Simulation summary

r2SCAN+rVV10 predicts that Br20Cs2MgPr6 (Fm-3m, No. 225) has a bulk modulus B of 40 GPa.